DFT results

With HSE06//r2SCAN+rVV10, we obtain for hydroxylated anatase TiO2(001) (4.7 terminal OH nm⁻²) after exchange of 0.8 OH nm⁻² for Br (1.28 nm^2 surface supercell) (remark: a rebuilt layer, which a real surface needn't reach) a vacuum-level shift ΔE_vac from the unmodified surface, with the slab-interior potential as reference of 0.31 eV. Calculations on F-modified alpha-Al2O3(0001) carrying 15.3 bridging F per nm², after each of 2.2 O per nm² was replaced by 2 F (1.37 nm^2 surface supercell) with r2SCAN+rVV10 (remark: a rebuilt layer, which a real surface needn't reach) yield a vacuum-level shift ΔE_vac from the unmodified surface, with the slab-interior potential as reference of 0.58 eV.